Simulation summary

| formula | symmetry | functional | average electron effective mass [m₀] |
|---|---|---|---|
| trigonal NaMg$_2$CoH$_8$ | P-3m1 | r2SCAN | 0.72 |
| Na3YBr6 | P21/c | r2SCAN+rVV10 | 6.00 |
| tetragonal MnPtHfO$_6$ | P4$_2$nm | r2SCAN+U | 1.40 |
| rhombohedral HfNb(PO$_4$)$_3$ | R3c | r2SCAN | 3.30 |
| Cu3Co3Te2O16 | P1 | r2SCAN+U | 13.00 |
| C16H11F3N2O3 | P-1 | r2SCAN+rVV10 | 25.00 |
| Fe4Cu3NdO12 | Im-3 | r2SCAN+U | 15.00 |
| TiLiRb2Br6 | C2/m | r2SCAN+U+rVV10 | 4.10 |
| Co2P2O7 | C2/c | r2SCAN+U | 28.00 |
| SrCaAuP | F-43m | r2SCAN | 0.18 |
| KPO3 | P21/c | r2SCAN | 0.55 |
| monoclinic Ni(CH$_3$O$_2$N$_2$)$_2$·2H$_2$O | C2/c | r2SCAN+U+rVV10 | 32.00 |
| triclinic (C$_6$H$_{10}$N$_2$)Cl$_2$ | P-1 | r2SCAN+rVV10 | 3.00 |
| orthorhombic ZnInCrS$_4$ | Imma | r2SCAN | 0.92 |
| monoclinic Tl$_2$Ag$_2$TeS$_4$ | C2/m | r2SCAN | 0.24 |
| tetragonal Ra$_3$Sc$_2$O$_5$F$_2$ | I4/mmm | r2SCAN | 0.49 |
| I-copper tungsten sulfide | I-42m | r2SCAN+rVV10 | 1.40 |
| NbTcS4 | Pm | r2SCAN+rVV10 | 3.40 |
| Y2Te3 | R-3m | r2SCAN+rVV10 | 0.48 |
| monoclinic Na$_2$UPu$_2$S$_6$ | C2/m | r2SCAN+rVV10 | 8.20 |
| cubic CoGaCr$_4$S$_8$ | F-43m | r2SCAN | 1.10 |
| triclinic C$_{10}$H$_8$ClMnN$_3$O$_2$ | P-1 | r2SCAN+rVV10 | 3.80 |
| monoclinic gadolinium zirconate | P2$_1$/c | r2SCAN | 5.10 |
| monoclinic Ac$_2$ScInO$_6$ | P2$_1$/c | r2SCAN | 0.40 |